amorphous HfO2 with 6.7×10¹⁴ OH/cm², reaction O-H* + Mo(PhEt)2 → O-Mo(PhEt)(PhEt·H)* (Mo(PhEt)2 = bis(ethylbenzene)molybdenum), 1.19 nm² cell | r2SCAN+rVV10 (remark: not checked against measurements; one patch of a glass that a learned potential made) | reaction energy before product desorption, relative to the separated reactants -0.99 eV